{"compound": "SrHfO3 (perovskite, 8 f.u.) with Nd-for-Sr substitution (×2) and Sr vacancy (×1)", "system": "configuration: lowest-energy found, stress: none, space group: Pm", "method": "r2SCAN+rVV10", "remark": "not checked against measurements", "maximum deviation of oxygen from its ideal crystallographic position [Å]": 0.55}